{"compound": "TaV₃O₁₀", "space_group": "No. 115", "method": "r2SCAN+D3(BJ)", "lattice parameter a [Å]": 6.600}
{"compound": "chalcopyrite cadmium tin arsenide", "system": "Ag replacing Sn (AgSn), 1/8 substitution", "method": "r2SCAN", "theoretical electronic gap between occupied and empty levels [eV]": 0.000}
{"compound": "Mg3La3PdIn2", "space_group": "P-62m", "system": "(10-10) surface, 6.6 Å film", "method": "r2SCAN+SOC", "work function [eV]": 2.70}
{"compound": "Y₂Pt₄InGe₃", "space_group": "No. 21", "system": "Ga replacing Ge (GaGe) (8-fold site), 1/9 substitution", "method": "PBEsol", "N(E) within ~0.4 eV of E_F [states/eV per atom]": 0.556}
{"compound": "Ga4P2AsSb", "space_group": "P2221", "system": "Sn substituting for As, 1 in 4", "method": "HSE06", "remark": "doubtful", "theoretical largest gap near E_F [eV]": 0.600, "net magnetic moment of the simulation cell (spin only) [μ_B]": 0.000, "highest spin moment of any atom [μ_B]": 0.000}
{"compound": "SrLaPt2P2", "space_group": "P63/mmc", "system": "neutral O interstitial, 36-atom cell", "method": "PBEsol", "N(E) within ~0.4 eV of E_F [states/eV per atom]": 0.328}
{"compound": "CaInB₂O₆", "space_group": "No. 148", "system": "Si replacing B (SiB), 1/8 substitution", "method": "r2SCAN-L", "remark": "doubtful: it includes the strain energy of another functional's geometry", "energy of substitution [eV]": -1.34}
{"compound": "GeSi4C2", "space_group": "Cm", "system": "Al substituting for Si (site 5 of 8), 1 in 24", "method": "LDA", "remark": "doubtful: it includes the strain energy of another functional's geometry", "energy of substitution [eV]": 0.71}
{"compound": "spinel ZnCr₂Se₄", "method": "PET-OMat-S (machine-learned potential)", "formation energy [eV/atom]": -0.60}
{"compound": "Fe₂Co₃PtNi₂", "space_group": "No. 65", "method": "AM05+SOC", "N(E) within ~0.4 eV of E_F [states/eV per atom]": 0.956, "highest spin moment of any atom [μ_B]": 2.756, "largest single-atom μ_orb (magnitude) [μ_B]": 0.076}
{"compound": "half-Heusler MgNiSb", "space_group": "No. 216", "system": "Cd replacing Mg (CdMg), doped with 25% cadmium", "method": "HSE06", "N(E) within ~0.4 eV of E_F [states/eV per atom]": 0.376}
{"compound": "Y2Cr2CSi2", "space_group": "C2/m", "method": "PBEsol+DMFT", "theoretical bandgap energy [eV]": 0.00}
{"compound": "Zr₄Sn₂CN", "space_group": "No. 164", "system": "neutral Sn antisite on the Zr site (SnZr) (next to 3 C), supercell of 32 atoms", "method": "HISS", "N(E) within ~0.4 eV of E_F [states/eV per atom]": 0.332}
{"compound": "titanium sesquioxide (Ti₂O₃)", "space_group": "No. 71", "system": "Zr replacing Ti (ZrTi), doped with 7.14% zirconium", "method": "r2SCAN", "lattice parameter a [Å]": 2.989, "b-axis lattice constant [Å]": 3.946, "c lattice constant [Å]": 9.101, "average bond length at the dopant site (6 nearest neighbors) [Å]": 2.100, "per-atom volume change ΔV/V_0 [%]": 2.216}
{"compound": "CrGaSe₃", "space_group": "No. 9", "system": "Ti replacing Cr (TiCr), 1/6 substitution", "method": "HSE06", "remark": "doubtful: it includes the strain energy of another functional's geometry", "energy of substitution [eV]": -1.18}
{"compound": "Ag₅In₄", "space_group": "No. 2", "method": "LDA", "N(E) within ~0.4 eV of E_F [states/eV per atom]": 0.332}
{"compound": "ZrCuSn", "space_group": "No. 157", "system": "neutral Cu antisite on the Sn site (CuSn) (3-fold site), supercell of 27 atoms", "method": "r2SCAN", "N(E) within ~0.4 eV of E_F [states/eV per atom]": 0.461}
{"compound": "Mg₂Pb₅S₄Se₃", "space_group": "No. 8", "method": "r2SCAN", "lattice parameter a [Å]": 7.136, "b-axis lattice constant [Å]": 4.120, "c lattice constant [Å]": 24.17}
{"compound": "Ta₈RuAlC₆", "space_group": "No. 187", "method": "PET-MAD-S 1.6 (machine-learned potential)", "formation energy [eV/atom]": -0.67}
{"compound": "La₂CoGe₂", "space_group": "No. 12", "system": "neutral vacant La site (VLa) (11-fold site), 30-atom cell, μ_i = μ_i(pure element)", "method": "BEEF-vdW", "remark": "doubtful: it includes the strain energy of another functional's geometry", "E_form [eV]": 3.90}
{"compound": "HfTa₃C₂As₂ (112̄0) surface", "space_group": "No. 156", "system": "film thickness 6.6 Å", "method": "r2SCAN+SOC", "remark": "doubtful: it includes the strain energy of another functional's geometry", "specific surface energy [J m⁻²]": 2.41}
{"compound": "TiNi2CuAl2", "space_group": "Amm2", "method": "PBEsol", "remark": "without LO-TO splitting", "highest phonon wavenumber at q = 0 (without LO–TO splitting) [cm⁻¹]": 316}
{"compound": "BaAgO₂", "space_group": "No. 123", "system": "Ca replacing Ba (CaBa), doped with 25% calcium", "method": "HSE12s", "N(E) within ~0.4 eV of E_F [states/eV per atom]": 0.126}
{"compound": "Pb₃Sn₂SeTe₄ (110) surface", "space_group": "No. 139", "system": "film thickness 12.6 Å", "method": "HSE06", "theoretical bandgap energy [eV]": 0.88}
{"compound": "chromium tetraphosphide (CrP₄)", "space_group": "No. 15", "system": "(001) surface, film thickness 7.9 Å", "method": "r2SCAN", "remark": "doubtful", "N(E) within ~0.2 eV of E_F [states/eV per atom]": 0.259, "DOS spin polarization near E_F [%]": 75.62, "highest spin moment of any atom [μ_B]": 2.684}
{"compound": "Cs3NaTe4", "space_group": "Immm", "system": "(010) surface, 12.9 Å film", "method": "r2SCAN", "IP [eV]": 3.17}
{"compound": "RbCdSbBr₂Cl₄", "space_group": "No. 5", "method": "HSE06+BSE", "lowest direct exciton binding energy [eV]": 1.011, "lowest optically allowed excitonic transition energy [eV]": 3.135, "n at 589 nm including e–h interaction": 2.165}
{"compound": "K₃LaF₆ (010) surface", "space_group": "No. 12", "system": "film thickness 13.3 Å", "method": "HSE06", "E_vac − E_CBM [eV]": 1.52}
{"compound": "BeCdZnTe₃ (112̄0) surface", "space_group": "No. 156", "system": "film thickness 4.3 Å", "method": "PBEsol", "specific surface energy [J m⁻²]": 0.24}
{"compound": "ZrTi₂Pd₃GeSi₂", "space_group": "No. 8", "method": "GLLB-SC", "remark": "doubtful", "electron effective mass [mₑ]": 0.76}
{"compound": "MgPb3Sn2Te6", "space_group": "P-1", "system": "Sb substituting for Te (next to 3 Pb and 3 Sn), 1 in 18", "method": "r2SCAN", "lattice parameter a [Å]": 4.480, "b-axis lattice constant [Å]": 9.081, "c lattice constant [Å]": 10.07, "average bond length at the dopant site (6 nearest neighbors) [Å]": 3.109, "per-atom volume change ΔV/V_0 [%]": -0.828}
{"compound": "NbPdSi", "space_group": "No. 62", "system": "Pt replacing Pd (PtPd), 1/8 substitution", "method": "optB88-vdW", "N(E) within ~0.4 eV of E_F [states/eV per atom]": 0.568}